Calculated properties

| crystal | space group | theory | remark | result |
|---|---|---|---|---|
| MnCo | P4/mmm, tetragonal | r²SCAN+SOC | not the ground state; doubtful | total magnetic moment per atom 0.65 μ_B/atom |
| Ni2AgCuIn8 | P422 | HSE12+SOC | - | mean density of states in a window of roughly ±0.4 eV centred on EF 0.337 states/eV per atom |